MgCd$_4$S$_5$ in R3m was studied in GGA-PBE, where its density equals 4.124 g/cm³, its mean distance to the nearest neighbour equals 2.537 Å, its lattice constant a equals 4.167 Å, its lattice constant c equals 50.95 Å and its mean distance from the Cd site to its 4 nearest neighbours equals 2.564 Å.
zinc-blende SiGe in F-43m (-1% biaxial strain in the (001) plane) was studied in Tersoff (force field), where its volume equals 21 Å³ per atom.